Q: What does HSE06 give for substitutional Ti on the Hf site (Ti_Hf) in amorphous HfSiO4 (average over sites) (remark: this method missed its lab check; a learned potential made the glass)?
A: The vertical level above valence band (charge -2 to -1) is 4.35 eV and the vertical level below conduction band (charge -2 to -1) is 1.59 eV.